orthorhombic intermetallic CaCoGa4 (Pmma, orthorhombic), (001) face, 6.8 Å film / DFT-HSE06 / work function Φ: 3.22 eV
Ba2SrB2O6 (C2/m), neutral Li interstitial, 33-atom cell, from the pure elements / r2SCAN+D4 (remark: doubtful: it includes the strain energy of another functional's geometry) / defect formation enthalpy ΔHf: 1.41 eV